Computed values

Crystal	Case	Theory	Remark	Theoretical band gap (counting any defect levels) [eV]
polar orthorhombic Hf0.5Zr0.5O2 (space group 29) with a cation-site Si fraction of 6.25%	Hf15Zr15Si2O64 SQS supercell, one configuration, matched to the polar phase's (001) plane at +2% biaxial strain, own lowest-energy orientation	HSE06 on r2SCAN+rVV10 geometries	not checked against measurements	5.7